Simulation summary

- Mo3WSe2Te6, free-standing 2D crystal: DFT (PBEsol) mixing energy relative to isostructural W2SeTe3 and Mo2SeTe3 sheets 1.365 meV atom⁻¹